Simulation summary

Si(111) with adsorbed H covering the rest of the surface, band of the bend of SiH bonded to three Si (2 modes per cell) at the reacting site after the step Si2H6(g) → Si2H5* + H* (at two neighbouring top atoms (bare Si and bare Si)), cell area 1.2 nm² / DFT-PBEsol (remark: the product may have lower forms) / harmonic vibrational frequency (intensity-weighted average): 590 cm^-1
AlN(10-10) slab with a single H adsorbed on every top-layer N and a single OH on every top-layer Al, band of the antisymmetric N-C stretch of CH3 bonded to N (3 modes per cell) at the reacting site after the step O-H* + Hf(NMe2)4 → O-Hf(NMe2)3* + HNMe2, cell area 0.9 nm² / DFT-PBEsol (remark: the product may have lower forms) / harmonic vibrational frequency (intensity-weighted average): 1177 cm^-1
hydroxylated α-cristobalite SiO2(101) (single silanols, 4.9 OH/nm²), band of the antisymmetric C-H stretch of CH3 bonded to C (one mode per cell) at the reacting site after the step Hf-O-H* + ZnEt2 → Hf-O-ZnEt* + C2H6 (earlier: HfCl4 binds at O-H and loses Cl as HCl, then H2O replaces the grafted group's Cl with OH, releasing HCl (three times)), cell area 1.6 nm² / DFT-PBEsol (remark: such values missed their lab check in r2SCAN+rVV10; another conformer than in r2SCAN+rVV10; the product may have lower forms) / harmonic wavenumber: 3028 cm^-1
bare Mo(110), band of the wag of NH2 bonded to Mo and N (one mode per cell) at the reacting site after the step N2H4 → NHNH2* + H* (N2H4 dissociates at a bond to H), 1.1 nm² cell / DFT-PBEsol (remark: such values missed their lab check in r2SCAN+rVV10; the product may have lower forms) / harmonic wavenumber: 1033 cm^-1
Ru(0001) with no preadsorbed species, band of the antisymmetric C-H stretch of CH3 bonded to three Ru (2 modes per cell) at the reacting site after the step SiMe3* → SiMe2* + Me* (earlier: SiMe3(NMe2) dissociates at its bond to NMe2), cell area 1.0 nm² / rev-vdW-DF2 (remark: such values missed their lab check in r2SCAN+rVV10; the product may have lower forms) / harmonic vibrational frequency (intensity-weighted average): 2770 cm^-1
Ir(111) with no preadsorbed species, band of the bend of CH bonded to two C and Ir (mixed with the bend of CH bonded to two C and Pt; the 2nd highest in wavenumber of 6 such; one mode per cell) at the reacting site after the step Pt(MeCp)Me3 → Pt(MeCp)Me2* + Me*, cell area 1.0 nm² / r²SCAN+rVV10 (remark: such values missed their lab check in r2SCAN+rVV10; other bonds also changed, which the equation doesn't show; the product may have lower forms) / harmonic wavenumber: 1229 cm^-1
rutile GeO2 [P42/mnm], H_i-N_O complex, charge 0, Cs symmetry, local vibrational mode: the 3rd highest of 3, a bend or wag of H across its bond to N / DFT-r2SCAN / harmonic wavenumber: 1066 cm^-1 / localised-mode wavenumber in the harmonic approximation for ¹⁵N rather than ¹⁴N on the defect's N site: 1063 cm^-1
polar orthorhombic HfO2 [Pca21], Si_Hf-C_O complex, charge +4, at a 4-fold site of O, C1 symmetry, local vibrational mode: the 2nd highest of 5, mainly a stretch of O-C / PBEsol at r²SCAN's lattice (remark: its lab check passed, but had no case like this) / harmonic wavenumber: 1384 cm^-1
amorphous InGaZnO4 with 6.9 OH per nm², band of the O-H stretch of hydrogen-bonded OH bonded to Ga and In (the lower in wavenumber of 2 such; one mode per cell) at the reacting site after the step O-H* + WF6 → O-WF5* + HF, 1.2 nm² cell / r²SCAN+rVV10 (remark: such values missed their lab check in r2SCAN+rVV10; one small patch, and a learned potential made the glass; the product may have lower forms) / harmonic wavenumber: 3261 cm^-1 / harmonic frequency with H replaced by D: 2380 cm^-1
cubic Y2O3, N_O-Ca_Y complex, charge +3, C1 symmetry, local vibrational mode: the 2nd highest of 3, an asymmetric O-N-O stretch / PBEsol at r²SCAN's lattice (remark: its lab check passed, but had no case like this) / harmonic wavenumber: 896 cm^-1
cubic BN, H_i-Mg_B complex, charge -2, Cs symmetry, local vibrational mode: the 2nd highest of 3, a bend or wag of H across its bond to B / DFT-r2SCAN / harmonic wavenumber: 2144 cm^-1 / harmonic vibrational frequency of the deuterated defect (H → D): 1553 cm^-1
GaN, Si_Ga-Mg_Ga complex, charge 0, C1 symmetry, local vibrational mode: the highest of 9, mainly a stretch of N-Si / HSE06 at r²SCAN's lattice / harmonic wavenumber: 842 cm^-1